Computed values

AlIn₂Pd₈ (Immm) / r²SCAN / plasma frequency 4.88 eV / Fermi velocity vF (rms) 7.14 ×10⁵ m/s / ρλ 15.7 ×10⁻¹⁶ Ω m² / lowest plasma frequency ωp 4.32 eV / ħω_p (max) 5.35 eV / ρ × λ (best axis) 13.7 ×10⁻¹⁶ Ω m²
AlCuNiHf (F4̄3m) / r²SCAN / plasma frequency 3.91 eV / Fermi velocity vF (rms) 4.63 ×10⁵ m/s / ρλ 15.4 ×10⁻¹⁶ Ω m²
AuPd₂Mg₈ (C2/m) / r²SCAN / plasma frequency 6.19 eV / Fermi velocity vF (rms) 9.05 ×10⁵ m/s / ρλ 12.3 ×10⁻¹⁶ Ω m² / lowest plasma frequency ωp 5.47 eV / ħω_p (max) 6.70 eV / ρ × λ (best axis) 10.8 ×10⁻¹⁶ Ω m²
Ca5Ga5Sn (P-6m2) / r²SCAN / plasma frequency 2.66 eV / Fermi velocity vF (rms) 4.29 ×10⁵ m/s / ρλ 31.6 ×10⁻¹⁶ Ω m² / lowest plasma frequency ωp 2.44 eV / ħω_p (max) 2.76 eV / ρ × λ (best axis) 28.8 ×10⁻¹⁶ Ω m²
InAu₄La (F4̄3m) / r²SCAN / plasma frequency 1.56 eV / Fermi velocity vF (rms) 3.71 ×10⁵ m/s / ρλ 79.0 ×10⁻¹⁶ Ω m²
GaCu₅Y₆ (Cmmm) / r²SCAN / plasma frequency 3.46 eV / Fermi velocity vF (rms) 4.32 ×10⁵ m/s / ρλ 18.6 ×10⁻¹⁶ Ω m² / lowest plasma frequency ωp 3.28 eV / ħω_p (max) 3.64 eV / ρ × λ (best axis) 17.0 ×10⁻¹⁶ Ω m²
MgY₃N (Pmmm) / r²SCAN / plasma frequency 2.72 eV / Fermi velocity vF (rms) 3.41 ×10⁵ m/s / ρλ 24.3 ×10⁻¹⁶ Ω m² / lowest plasma frequency ωp 1.48 eV / ħω_p (max) 3.46 eV / ρ × λ (best axis) 15.1 ×10⁻¹⁶ Ω m²
Ga₅InMg₈ (I4̄) / r²SCAN / plasma frequency 4.70 eV / Fermi velocity vF (rms) 6.48 ×10⁵ m/s / ρλ 16.4 ×10⁻¹⁶ Ω m² / lowest plasma frequency ωp 4.47 eV / ħω_p (max) 5.13 eV / ρ × λ (best axis) 15.5 ×10⁻¹⁶ Ω m²
PdAg6Au5 (Immm) / r²SCAN / plasma frequency 6.99 eV / Fermi velocity vF (rms) 11.7 ×10⁵ m/s / ρλ 12.4 ×10⁻¹⁶ Ω m² / lowest plasma frequency ωp 6.79 eV / ħω_p (max) 7.32 eV / ρ × λ (best axis) 11.5 ×10⁻¹⁶ Ω m²
CrTiGe (I4/mmm) / r²SCAN / plasma frequency 3.13 eV / Fermi velocity vF (rms) 3.32 ×10⁵ m/s / ρλ 17.5 ×10⁻¹⁶ Ω m² / lowest plasma frequency ωp 2.53 eV / ħω_p (max) 3.39 eV / ρ × λ (best axis) 15.0 ×10⁻¹⁶ Ω m²
Ag₃CuPd₂ (P1̄) / r²SCAN / plasma frequency 6.24 eV / Fermi velocity vF (rms) 8.86 ×10⁵ m/s / ρλ 11.5 ×10⁻¹⁶ Ω m² / lowest plasma frequency ωp 6.18 eV / ħω_p (max) 6.32 eV / ρ × λ (best axis) 10.8 ×10⁻¹⁶ Ω m²
NiTi₃ (Pm3̄n) / r²SCAN / plasma frequency 2.52 eV / Fermi velocity vF (rms) 2.02 ×10⁵ m/s / ρλ 17.5 ×10⁻¹⁶ Ω m²